Calculated properties

Task: estimate the r2SCAN result for an AgCo5Ti4(1 1 0) slab in P4/mmm (4.2-Å-thick slab).
Answer: density of states within about 0.2 eV of the Fermi level 0.976 states/eV per atom